Computed values

Crystal & Symmetry & Case & Functional & Electron work function [eV] \\
\hline
InZr$_{2}$Te$_{4}$ (001) & C2/m, #12 & - & DFT (r2SCAN) & 3.89 \\
LiCa3Ga3 & C2/m & (20-1) surface & DFT-PBEsol & 2.77 \\
UCo$_{2}$Ge$_{2}$ (103) & I4/mmm, #139 & - & DFT (r2SCAN) & 4.18 \\
ScMn2Ga5 & I4/mmm & (112) surface & DFT (r2SCAN) & 4.17 \\